Computed values

Crystal; Space group; Case; Functional; Remark; Result
a-SiO2 surface at a coverage of 4.1 OH/nm²; -; "band of the Si-O stretch of OH bonded to Si (mixed with the motion of the slab's own bonds; the lower in wavenumber of 2 such; 4 modes per cell) at the reacting site before the step O-H* + SiMe3(NMe2) → O-SiMe2(NMe2)* + CH4, 1.5 nm² cell"; rev-vdW-DF2; "such values missed their lab check in r2SCAN+rVV10; one small patch, and a learned potential made the glass"; intensity-weighted band center in the harmonic approximation 935 cm⁻¹
Si(110) surface with each topmost Si atom bonded to one H atom; -; etch step (*Si)(*SiH)2SiH + H2O(g) + NH3(g) → (*Si)(*SiH)2Si(OH) + H2(g) + NH3(g) (H2O replacing H, with NH3 as the proton's relay), 1.25 nm² cell; r²SCAN+rVV10; its k-points omit Γ, so the gap may be too wide; "vacuum-aligned HOMO level of the starting slab -5.31 eV; slab LUMO energy vs. vacuum before the reaction step -3.23 eV; E_HOMO − E_vac of the slab (after the step, any gaseous product desorbed) -5.38 eV"
LaAlO3 (amorphous); -; reaction Al-O + H2S → Al-SH + H-O of one molecule with one Al-O bond, at one 1.78 Å bond picked as typical, with the attacked Al bonded to 4 O, and the leaving O to 2 Al and 2 La at angles of 95°, 100° and 135° to the bond, in the product; r²SCAN+rVV10; "a learned potential made the glass; other bonds change too; the molecule falls apart with no barrier"; "distance between the attacked Al and the leaving O 3.55 Å; d(Al–S) between the attacked atom and the S from the molecule 2.43 Å; distance d(S–H) between the molecule's S and the H being transferred 2.35 Å; O(leaving)–H(transferred) distance 0.97 Å"
hexagonal lanthanum(III) oxide; P-3m1, #164; antimony replacing lanthanum, charge +1, spin 1/2, about C3v symmetry, nucleus: La with 7 O at 2.40 to 2.75 Å, 5.65 Å from the atom with the most spin, mean of 3 alike; hybrid DFT (HSE06); this charge is never the stable one; site spin magnetisation (Voronoi-cell integration) 0.001 electrons